DFT results

We ran PBE+D3(BJ) on AgCu2Sn [P3m1] (remark: doubtful: it includes the strain energy of another functional's geometry) and found that its E_form is 0.09 eV atom⁻¹. When ordered Ta0.25Nb0.75O2 [Pmmm] (+0.5% biaxial strain in the (001) plane) is calculated with MACE-MPA-0 (machine-learned potential), the E_strain is 0.790 meV atom⁻¹ and the mean biaxial stress (tension positive) is 2.037 GPa. When BaSrZrTiO6 [Pmm2] (+0.75% uniaxial strain along [001]) is calculated with PBE, the a is 5.746 Å, the unit-cell edge length b is 5.753 Å, the lattice parameter c is 4.241 Å, the theoretical density is 5.449 g cm⁻³, the ⟨d_NN⟩ is 2.125 Å and the minimum distance from Ba to its nearest neighbors is 2.856 Å. When B2 TiPt is calculated with PBEsol, the average DOS within approximately ±0.2 eV of the Fermi level is 1.385 states/eV per atom and the average band velocity magnitude at E_F is 4.000 10⁵ m/s.